Task: estimate the DFT-LDA result for cubic YCdAl4 (F-43m, cubic).
Answer: computed band gap 0.00 eV

Q: What does HSE06 hybrid DFT give for cubic iron mononitride (F-43m, cubic) (on the lattice of ZnN)?
A: The computed band gap is 0.00 eV.

Q: What does HSE06 hybrid DFT give for tetragonal Li3TaSe4 (I-42m, tetragonal)?
A: The computed band gap is 3.17 eV.

Q: What does DD-r2SCANH give for tetragonal AgSc4AlSe8 (P-42m, tetragonal) (+1.2% uniaxial strain along [100]) (remark: doubtful: the step to a band edge, which was taken from another method's bands, may not hold here)?
A: The computed band gap is 2.93 eV.

Task: estimate the HISS result for triclinic Li4H16Sb3PC4O12 (P1, triclinic) (on the lattice of Li4H16As3PC4O12).
Answer: computed band gap 6.16 eV

Task: estimate the DFT-LDA result for rhombohedral CaAgTeI (R-3m, rhombohedral).
Answer: computed band gap 1.90 eV

Task: estimate the HSE06 hybrid DFT result for monoclinic RhSnTe (P21/c, monoclinic).
Answer: computed band gap 0.55 eV

Q: What does HSE06+D3(BJ) give for orthorhombic C2H6Br5SeTa (Cmc21, orthorhombic) (-0.8% biaxial strain in the (100) plane)?
A: The computed band gap is 2.87 eV.

Q: What does PBEsol0 give for Be4MgTe5 (I-4m2)?
A: The computed band gap is 3.32 eV.

Task: estimate the DFT (PBEsol) result for cubic IrSn2 (Fm-3m, cubic) (+1.6% biaxial strain in the (001) plane).
Answer: computed band gap 0.00 eV
When unstrained IrSn2 (Fm-3m) is measured, the band gap is 0 eV (a metal, no gap).

Q: What does r2SCAN meta-GGA give for orthorhombic ordered Cd0.4Hg0.6S0.4Te0.6 (Imm2, orthorhombic) (at 4.5 GPa)?
A: The computed band gap is 0.00 eV.

Task: estimate the HSEsol result for a freestanding sheet of indium monofluoride.
Answer: computed band gap 2.36 eV

Task: estimate the TM result for CuPtCo2O4 (P2/c) (at 2 GPa).
Answer: computed band gap 0.00 eV

Q: What does GW (G0W0@PBEsol) give for monoclinic InAl5P2As4 (Cm, monoclinic)?
A: The computed band gap is 1.74 eV.

Task: estimate the LAK result for monoclinic BaGaP2O8 (C2/m, monoclinic).
Answer: computed band gap 0.00 eV

Q: What does HISS give for rhombohedral Sc4PdPt2Ga (R-3m, rhombohedral) (+1.5% uniaxial strain along [0001])?
A: The computed band gap is 0.00 eV.